Simulation summary

When interstitial N at the (101)[010] symmetric tilt grain boundary in θ-CuAl2 (1.08 solute atoms per nm²) is calculated with r2SCAN (remark: a lower structure of the clean boundary exists), the shortest nitrogen-aluminum distance is 1.88 Å and the normal expansion relative to the clean grain boundary is 0.00 Å.
When a C atom (in C2H6Al; bonded to 3 H and Al; one of 2 alike) of the adsorbed product of the step Si-H* + AlMe3 → Si-AlMe2* + CH4 on Si(100)-(2×1), with one H on each dimer atom (coverage 0.85 per nm²) is calculated with r2SCAN on r2SCAN+rVV10 geometries (remark: the product may have lower forms), the atoms-in-molecules (AIM) charge on C in the ground state is -0.68 e, the C Bader charge (core-hole state, incl. hole charge) is -1.37 e and the Bader electrons gained by the adsorbate upon core-hole creation (overestimates the charge transfer) is 0.23.
In the lab, Cu (Fm-3m) shows a work function of 4.59 eV. We ran r2SCAN+rVV10 on rescaled PBEsol geometries on the (320) surface of Cu (space group Fm-3m) (unreconstructed, vicinal to (110)) (remark: not checked against measurements) and found that its workfunction is 4.4 eV.
We ran ωB97X-D3(BJ) on gaseous SiF(SH) (name: fluoro(sulfanyl)silicon) and found that its E_ZPE is 0.340 eV.
When HfO2 (space group P21/c) (baddeleyite structure, axes a < b < c, β = 100°, in tension along [001], other stresses relaxed) is calculated with RPBE (remark: not checked against measurements; the crystal gives way abruptly), the engineering tensile strain at peak stress is 5.6 %.
We ran transition-state theory with Eckart tunneling on ωB97M-V//ωB97X-D3(BJ) on the gas-phase reaction Si(CH3)3(N(CH3)2) + Si(OCH3)(OSiH3)3 → Si(CH3)3(OSi(OSiH3)3) + N(CH3)3 (second reactant: a molecular model of a methoxy group; surface modeled: silica) (remark: not checked against measurements) and found that its decadic logarithm of the reaction rate constant in cm³ per molecule per second at 100 °C in the high-pressure limit is -54.6, its decadic logarithm of the reaction rate constant in cm³ per molecule per second at 200 °C in the high-pressure limit is -46.9, its decadic logarithm of the reaction rate constant in cm³ per molecule per second at 300 °C in the high-pressure limit is -41.8 and its decadic logarithm of the reaction rate constant in cm³ per molecule per second at 400 °C in the high-pressure limit is -38.1.
We ran rev-vdW-DF2 on the splitting of an adsorbed C₂H₂ molecule into 2 CH adspecies on Ru(10-15) (remark: this method missed its lab check) and found that its barrier height from the adsorbed reactant to the transition state is 1.07 eV and its energy of the activated complex relative to the reactant in the gas phase is -2.26 eV.
When threefold-coordinated Si atom bonded to two Si and one O, close to the interface of HfO₂/SiO₂ on Si(001) (0.6 Å into the Si from interface 1, the upper (001) face of Si against SiO2, total charge 0, reaction: Si-H → bare Si + H on a nearby anion) is calculated with RPBE (remark: one path at one site in one model; the products have a lower arrangement; the same calculation in HSE06 missed its lab check), the reverse energy barrier is 0.23 eV and the reaction energy ΔE_r (E_FS − E_IS) is 2.82 eV.
We ran RPBE + transition-state theory with r2SCAN vibrations on Al3 V1 (space group I4/mmm) (0.2 at.% excess Al, D022 structure) (remark: the same calculation in r2SCAN missed its lab check on diffusion in compounds; uses lower magnetic states in which it wasn't relaxed; a lower path may exist) and found that its local Arrhenius slope −k_B ∂ln D/∂(1/T) at 300 °C for net-transport, non-tracer D of whole formula units within the basal plane is 3.47 eV, its lg(D_⊥c/(cm²/s)) for net, non-tracer transport of complete formula units, T = 100 °C is -47.8, its lg(D_⊥c/(cm²/s)) for net, non-tracer transport of complete formula units, T = 300 °C is -31.5 and its lg(D_⊥c/(cm²/s)) for net, non-tracer transport of complete formula units, T = 400 °C is -27.0.
When 1/3[-12-10](10-10) slip in Os (space group P6₃/mmc) (under 2% tensile biaxial strain in the plane) is calculated with r2SCAN, the Burgers vector magnitude of the slip is 2.793 Å.
We ran detailed balance with unit sticking on rev-vdW-DF2 on adsorbed AlF₃ on Rh(111) (remark: this method missed its lab check on binding energies) and found that its log₁₀ of the desorption rate coefficient in s⁻¹ at 200 °C is 3.2, its log₁₀ of the desorption rate coefficient in s⁻¹ at 300 °C is 5.4 and its log₁₀ of the desorption rate coefficient in s⁻¹ at 400 °C is 6.9.
When the decomposition of adsorbed Ta(NH₃)Cl₂ to adsorbed Ta(NH₃)Cl and adsorbed Cl on the nitrogen-terminated (10-11) face of ε-TaN is calculated with rev-vdW-DF2, the TS Ta···Cl distance (bond cleavage) is 3.01 Å, the magnitude of the TS imaginary frequency with the slab atoms held fixed is 82 1/cm, the q_Bader(ads) at the TS is 0.24 e and the zero-point vibrational energy correction to the forward reaction barrier is -0.03 eV.
When an O atom (bonded to 1 In and 2 Ga at 1.86 to 2.17 Å) in low-density a-InGaZnO₄ (ρ = 5.24 g/cm³) (defect-free, quenched sample 8) is calculated with LAK on r2SCAN geometries (remark: such values missed their lab check; a learned potential made the glass), the NQCC C_Q for ¹⁷O is 5.21 MHz.
When the reaction HfCl4 → HfCl3* + Cl* at a full inhibitor layer of acetic acid (bound by AcOH → C2H3O2* + ½ H2; 7.2 per nm²), less one molecule per cell, on bare Pt(111) (1.67 nm² cell) is calculated with optB88-vdW//r2SCAN+rVV10 (remark: not checked against measurements; an inhibitor lifts off the surface, over an unknown barrier; includes a rearrangement of the surface; the inhibitors move aside, over an unknown barrier), the TS energy relative to separated reactants is -1.04 eV, the E_a from the adsorbed state is 0.03 eV and the ΔE_TS = E_TS(with inhibitor) − E_TS(without inhibitor), best site on each surface is 0.19 eV.
We ran HSE06 on r2SCAN+rVV10 geometries on an α-In2Se3-type monolayer of In2Se3 (at -2% biaxial strain, relaxed from a polar start, fourfold metal below and sixfold above) (remark: not checked against measurements; another form is lower than the polar one) and found that its E_VBM − E_vac(top) at 0.22 of the way from Γ to M is -6.820 eV and its conduction band minimum at Γ relative to the top vacuum level is -5.213 eV.
When the reaction Al(N(CH3)2)(CH3)2* → Al(CH3)2* + N(CH3)2* on Mo(321) is calculated with rev-vdW-DF2 (remark: this method puts whole depositions too far uphill), the reaction energy with each species adsorbed separately is -0.64 eV.